DFT results

Task: estimate the HISS result for interstitial carbon close to the interface of Al2O3 with the (0001) face of 4H-SiC (a-Al2O3/4H-SiC(0001) Si-face, interface 1, 1.1 Å into the a-Al2O3, q = +2: 1 Al + 2 O neighbours, q = -2: 3 Al + 1 O neighbours) (remark: one site in one model; includes a wider rearrangement of the stack; the same calculation in HSE06 missed its lab check).
Answer: effective correlation energy U (charge +1) 0.02 eV

Q: What does HISS give for interstitial O near the interface of SiO2 on Si(001) (0.4 Å into the Si from interface 1, bonded to 2 Si at charge +2, bonded to 2 Si at charge -2) (remark: one site in one model; includes a wider rearrangement of the stack; the defect moves or rebonds away from this site; its depth differs with its charge; the same calculation in HSE06 missed its lab check)?
A: The effective correlation energy U (charge +1) is -2.54 eV.

Q: What does DFT-r2SCAN give for V_O near the SiO2/relaxed Si0.25Ge0.75(001) interface (1.6 Å deep in the a-SiO2 layer measured from interface 2, bonded to 2 Si) (remark: one site in one model; the same calculation in HSE06 missed its lab check)?
A: The effective correlation energy U (charge +1) is -2.26 eV.

Task: estimate the TASK result for an O vacancy near the interface of a SiO2 layer on the polar faces of Al0.25Ga0.75N (within amorphous SiO2, 1.0 Å from interface 1 (Al0.25Ga0.75N (0001), metal face, against SiO2), site bound to 1 Al + 1 Si) (remark: one site in one model; includes a wider rearrangement of the stack; the same calculation in HSE06 missed its lab check).
Answer: effective correlation energy U (charge +1) -0.67 eV

Q: What does TASK give for interstitial H near the interface of Si3N4 on the polar faces of GaN (depth 4.9 Å in GaN from interface 2 (N-polar (000-1) GaN/Si3N4), q = +1: bonded to 1 N, q = -1: bonded to 3 Ga) (remark: one site in one model; the same calculation in HSE06 missed its lab check)?
A: The effective correlation energy U (charge 0) is -2.58 eV.

Q: What does HISS give for oxygen vacancy near the GeO2/Ge(111) interface (3.0 Å deep in the a-GeO2 layer measured from interface 1, bonded to 2 Ge) (remark: one site in one model; not converged with the cell's size; the same calculation in HSE06 missed its lab check)?
A: The effective correlation energy U (charge +1) is -2.05 eV.

Q: What does TASK give for missing O atom near the interface of amorphous La2O3 with amorphous HfO2 (4.9 Å deep in the a-La2O3 layer measured from interface 1, bonded to 4 La) (remark: one site in one model; the same calculation in HSE06 missed its lab check)?
A: The effective correlation energy U (charge -1) is 0.36 eV.

Q: What does TASK give for interstitial H near the interface of amorphous SiO2 on monolayer MoS2 (0.4 Å into the monolayer MoS2 from interface 2, bonded to 1 O at charge +1, bonded to 1 S at charge -1) (remark: one site in one model; not converged with the cell's size; its depth differs with its charge; the same calculation in HSE06 missed its lab check)?
A: The effective correlation energy U (charge 0) is 0.51 eV.

Q: What does HSE06+D3(BJ) give for V_W near the a-HfO2/1L-WSe2 interface (z = 3.2 Å into the ML WSe2 from interface 2, site with 6 Se nearest neighbours) (remark: one site in one model; the carrier is trapped on other atoms nearby; a broken-symmetry spin state; this method missed its lab check)?
A: The effective correlation energy U (charge -1) is 0.46 eV.

Q: What does DFT-HSE06 give for interstitial oxygen close to the interface of SiO2 with the (11-20) face of 4H-SiC (1.4 Å into the 4H-SiC from interface 1, bonded to 2 Si at charge +2, bonded to 3 Si at charge -2) (remark: one site in one model; includes a wider rearrangement of the stack; the defect moves or rebonds away from this site; this method missed its lab check)?
A: The effective correlation energy U (charge -1) is -0.49 eV.

Task: estimate the TASK result for N_O defect near the interface between amorphous Al2O3 and the amorphous InGaZnO4 beneath it (layer: amorphous InGaZnO4, distance from interface 2: 6.6 Å, bonded atoms: 2 Ga + 1 In + 1 Zn) (remark: one site in one model; includes a wider rearrangement of the stack; not converged with the cell's size; an unsure charge correction; its depth differs with its charge; the same calculation in HSE06 missed its lab check).
Answer: effective correlation energy U (charge +3) -0.01 eV, effective correlation energy U (charge +2) -0.04 eV and effective correlation energy U (charge +1) -1.00 eV

Task: estimate the HISS result for a V_As defect in the vicinity of the interface between HfO2 and the Ga-terminated (001) surface of GaAs (1.8 Å into the GaAs from interface 1, the upper cation-terminated (001) face of GaAs against HfO2, site bonded to 4 Ga) (remark: one site in one model; the same calculation in HSE06 missed its lab check).
Answer: effective correlation energy U (charge +2) -0.50 eV, effective correlation energy U (charge +1) 1.15 eV and effective correlation energy U (charge 0) -0.04 eV